DFT results

- N vacancy near the interface of Si₃N₄ deposited on the polar faces of Al₀.₂₅Ga₀.₇₅N, Al₀.₂₅Ga₀.₇₅N(0001̄)/a-Si₃N₄, N face, interface 2, 1.8 Å into a-Si₃N₄, site coordinated by 3 Si: DFT-r2SCAN (remark: one site in one model; the same calculation in HSE06 missed its lab check) effective correlation energy U (negative for negative-U behavior), charge state +2 0.73 eV
- substitutional N at the O site in a-InGaZnO with In:Ga:Zn = 3:1:1, at the oxygen site whose three bonds to indium measured 2.09, 2.12 and 2.15 Å before defect formation: HISS (remark: a learned potential made the glass; not checked against measurements, and a related check on crystals missed; a single hole may be bound too weakly; one site in one model) effective two-electron correlation energy (U_eff) 1.13 eV
- Si vacancy near the interface of SiO2 on the polar faces of 4H-SiC (model 4), SiC side of interface 2 between C-face 4H-SiC(0001̄) and SiO₂, depth 3.8 Å, site with bonds to 4 C: DFT-r2SCAN (remark: one site in one model; the defect moves or rebonds away from this site; the same calculation in HSE06 missed its lab check) effective correlation energy U (negative for negative-U behavior), charge state +1 0.79 eV, effective correlation energy U (negative for negative-U behavior), charge state 0 -0.46 eV, effective correlation energy U (negative for negative-U behavior), charge state -1 0.77 eV
- N on O's site in amorphous In-Ga oxide (In:Ga = 1:2), mean over sites: HISS (remark: a learned potential made the glass; not checked against measurements, and a related check on crystals missed; a single hole may be bound too weakly) effective two-electron correlation energy (U_eff) 0.05 eV
- substitutional N at the O site in a-InGaZnO with In:Ga:Zn = 1:2:1, O site originally coordinated by Ga (1.86 Å) and two In (2.06 and 2.16 Å): DD-PBE0 (remark: a learned potential made the glass; not checked against measurements, and a related check on crystals missed; a single hole may be bound too weakly; one site in one model; may include the glass's own relaxation) effective two-electron correlation energy (U_eff) 0.43 eV
- N_O defect in amorphous InGaZnO₄ with a low mass density of 4.75 g cm⁻³, O site originally coordinated by Ga (1.80 Å) and two Zn (1.91 and 2.10 Å): HSE06 (relaxed in HSE06) (remark: a learned potential made the glass; not checked against measurements, and a related check on crystals missed; one site in one model) effective two-electron correlation energy (U_eff) 0.89 eV
- near-interface oxygen vacancy in a-SiO₂/a-InGaZnO₄, structural model 2, at a depth of 3.4 Å in amorphous InGaZnO₄ from interface 2, with 1 Ga, 1 In and 1 Zn nearest neighbors: TASK (remark: one site in one model; includes a wider rearrangement of the stack; a lower structure may be missing; the same calculation in HSE06 missed its lab check) effective correlation energy U (negative for negative-U behavior), charge state +1 -0.26 eV
- peroxide defect formed by hole self-trapping (charge state +2) in amorphous In-Ga-Zn-O (In:Ga:Zn = 10:1:1), on atoms no more than a few Å from an O site at the VB top that originally had one Zn–O bond of 1.99 Å and In–O bonds of 2.00 and 2.05 Å: DFT-HSE06 (remark: a learned potential made the glass; not checked against measurements, and a related check on crystals missed; a single hole may be bound too weakly; one site in one model; includes a lasting rearrangement of the glass; a lower form of another sort isn't counted) effective two-electron correlation energy (U_eff) -0.74 eV
- nitrogen substituting for oxygen in amorphous Ga₂O₃, at the oxygen site whose three bonds to gallium measured 1.79, 1.86 and 1.98 Å before defect formation: DFT-r2SCAN (remark: a learned potential made the glass; not checked against measurements, and a related check on crystals missed; a single hole may be bound too weakly; one site in one model) effective two-electron correlation energy (U_eff) 1.13 eV
- interstitial O in amorphous In-Ga-Zn-O with an In:Ga:Zn atomic ratio of 5:1:6, site relaxing to a peroxide at q = 0, d(O–Zn) = 2.04 Å and d(O–In) = 2.22 Å on the first O, d(O–In) = 2.36, 2.44, 2.47 Å on the second: DFT-r2SCAN (remark: a learned potential made the glass; not checked against measurements, and a related check on crystals missed; a single hole may be bound too weakly; one site in one model; includes a lasting rearrangement of the glass) effective two-electron correlation energy (U_eff) -0.63 eV
- interstitial hydrogen near the interface between amorphous HfO₂ and monolayer WSe₂, 0.3 Å into the monolayer WSe2 from interface 1, bonded to 1 O at charge +1, bonded to 1 Hf at charge -1: HSE06+D3(BJ) (remark: one site in one model; its depth differs with its charge; this method missed its lab check) effective correlation energy U (negative for negative-U behavior), charge state 0 -2.65 eV
- N_O in amorphous Ga-Zn oxide (Ga:Zn = 1:5), in place of an O atom that was bonded to four Zn atoms at 1.89, 1.94, 1.96 and 2.19 Å: HISS (remark: a learned potential made the glass; not checked against measurements, and a related check on crystals missed; a single hole may be bound too weakly; one site in one model) effective two-electron correlation energy (U_eff) -0.01 eV
- hydrogen interstitial near the heterointerface of an amorphous Al₂O₃ film on amorphous In₃GaZn₂O₈, d = 0.5 Å from interface 1 into a-In₃GaZn₂O₈, bonding: 1 O (q = +1), 1 In + 1 Zn (q = -1): TASK (remark: one site in one model; its depth differs with its charge; the same calculation in HSE06 missed its lab check) effective correlation energy U (negative for negative-U behavior), charge state 0 -3.89 eV
- vacant O site near the boundary between non-crystalline Hf₀.₅Zr₀.₅O₂ and non-crystalline SiO₂, a-SiO₂ side, 3.1 Å from interface 1, site with 2 Si nearest neighbors: TASK (remark: one site in one model; a nearby site is lower; a lower state of another sort isn't counted; not converged with the cell's size; the same calculation in HSE06 missed its lab check) effective correlation energy U (negative for negative-U behavior), charge state +1 -0.56 eV
- interstitial O in amorphous In-Ga-Zn-O with an In:Ga:Zn atomic ratio of 1:1:2, at a site where it rests at charge 0 as a peroxide ion, with O bonded to Ga at 2.14 Å, Zn at 2.16 Å, In at 2.22 Å, and O bonded to Ga at 1.91 Å, Zn at 2.10 Å, Zn at 2.11 Å: DFT-r2SCAN (remark: a learned potential made the glass; not checked against measurements, and a related check on crystals missed; a single hole may be bound too weakly; one site in one model) effective two-electron correlation energy (U_eff) -0.32 eV
- N_O in amorphous Ga-Zn oxide (Ga:Zn = 1:2), in place of an O atom that was bonded to four Zn atoms at 1.96, 1.97, 1.99 and 2.00 Å: DFT-r2SCAN (remark: a learned potential made the glass; not checked against measurements, and a related check on crystals missed; a single hole may be bound too weakly; one site in one model; the holes would rather be in the valence band) effective two-electron correlation energy (U_eff) 1.26 eV
- substitutional N at the O site in a-InGaZnO with In:Ga:Zn = 3:2:1, O site originally coordinated by Ga (1.97 Å) and three In (2.12, 2.19 and 2.22 Å): DD-PBE0 (remark: a learned potential made the glass; not checked against measurements, and a related check on crystals missed; a single hole may be bound too weakly; one site in one model) effective two-electron correlation energy (U_eff) 0.51 eV
- substitutional N at the O site in a-InGaZnO with In:Ga:Zn = 2:1:1, site: O, original bonds: O–Ga 1.86 Å, O–Ga 1.90 Å, O–In 2.05 Å: DD-PBE0 (remark: a learned potential made the glass; not checked against measurements, and a related check on crystals missed; a single hole may be bound too weakly; one site in one model) effective two-electron correlation energy (U_eff) 0.95 eV
- substitutional N at the O site in a-InGaZnO with In:Ga:Zn = 1:3:2, site: O, original bonds: O–Ga 1.86 Å, O–Ga 1.89 Å, O–In 2.19 Å: DD-PBE0 (remark: a learned potential made the glass; not checked against measurements, and a related check on crystals missed; a single hole may be bound too weakly; one site in one model; includes a lasting rearrangement of the glass) effective two-electron correlation energy (U_eff) -0.91 eV
- interstitial O₂ molecule in 4:2:3 amorphous In-Ga-Zn oxide (ratio In:Ga:Zn), site by a void, relaxed structure for q = 0: triplet O₂, r(O–In) = 2.59 Å at one end, no O–metal bond at the other: HISS (remark: a learned potential made the glass; not checked against measurements, and a related check on crystals missed; one site in one model; includes a lasting rearrangement of the glass) effective two-electron correlation energy (U_eff) 0.87 eV
- V_O defect in the interface region of SiO₂ on Si(110), a-SiO₂ side, 4.7 Å from interface 2, site with 2 Si nearest neighbors: DFT-r2SCAN (remark: one site in one model; the same calculation in HSE06 missed its lab check) effective correlation energy U (negative for negative-U behavior), charge state +1 -2.84 eV
- Si_2O≡Si dangling bond near the Si(001)/HfSiO₄ interface, distance from interface 1 0.7 Å, within Si, upper (001) face adjoining HfSiO₄: HISS (remark: one site in one model; the same calculation in HSE06 failed its lab check) effective correlation energy U (negative for negative-U behavior), charge state 0 0.90 eV
- hydrogen interstitial near the heterointerface of an amorphous HfO₂ film on amorphous SiO₂, within amorphous SiO₂, 0.7 Å off interface 2, attached to 1 O in charge state q = +1, to 1 Hf in charge state q = -1: DFT-HSE06 (remark: one site in one model; the H stays a proton, with its electrons on the stack's own atoms; its depth differs with its charge; this method missed its lab check) effective correlation energy U (negative for negative-U behavior), charge state 0 -2.92 eV
- N_O in amorphous Ga-Zn oxide (Ga:Zn = 5:1), site: O, original bonds: O–Ga 1.84 Å, O–Ga 1.86 Å, O–Zn 2.03 Å: DFT-r2SCAN (remark: a learned potential made the glass; not checked against measurements, and a related check on crystals missed; a single hole may be bound too weakly; one site in one model) effective two-electron correlation energy (U_eff) 0.41 eV